crystal & system & functional & remark & reverse activation barrier from the separately adsorbed products [eV] \\
\hline
NiCl₂* scission to NiCl* + Cl* over Ni-terminated δ-phase Ni₂Si (100) (lattice axes b < a < c) carrying 3.8 preadsorbed N(CH₃)₂ per nm² & supercell area of 1.05 nm² & optB88-vdW//rev-vdW-DF2 & the same calculation in rev-vdW-DF2 missed its lab check on clean surfaces' barriers; the layer rearranges into a higher form than its reference, and a lower one may exist; the surface itself rearranges & 0.32 \\
SiH₃Cl* scission to SiH₂Cl* + H* on Si-terminated IrSi (011) (axis convention b < a < c) precovered by 5.1 F nm⁻² & supercell area of 1.57 nm² & optB88-vdW//rev-vdW-DF2 & the same calculation in rev-vdW-DF2 missed its lab check on clean surfaces' barriers & 1.22 \\